First-principles data

With r2SCAN-L, we obtain for CaRhN (calcium rhodium nitride) in P4₂/mmc, no. 131 a 193 nm refractive index of 1.523 and a k (193 nm) of 1.266.